diamond cubic silicon, Ge-Co pair (Ge_Si–Co_i), charge +1, spin 1, about C2v symmetry, nucleus: Si with 4 Si at 2.36 to 2.39 Å and 1 Co at 2.75 Å, 2.75 Å from the atom with the most spin, mean of 4 alike by r2SCAN on HSE06 geometries (remark: the isotropic part lacks core polarization) => ²⁹Si Fermi contact term -7.57 MHz, ²⁹Si anisotropic HFCC A_aniso (A∥ = A_iso + 2A_aniso) -1.17 MHz
4H-silicon carbide in P63mc, #186, Fe at an interstitial site (Fe_i), 4H polytype, charge -1, spin 1/2, about C1 symmetry, nucleus: Si with 4 C at 1.88 to 2.00 Å and 1 Fe at 2.22 Å, 2.22 Å from the atom with the most spin by r2SCAN on HSE06 geometries (remark: the isotropic part lacks core polarization) => ²⁹Si Fermi contact term 4.61 MHz, ²⁹Si anisotropic HFCC A_aniso (A∥ = A_iso + 2A_aniso) -4.07 MHz